GLLB-SC predicts that orthorhombic ZnSiO3 (#72) (+1% [010] uniaxial strain) has a direction-averaged hole mass m_h (harmonic mean) of 1.787 mₑ.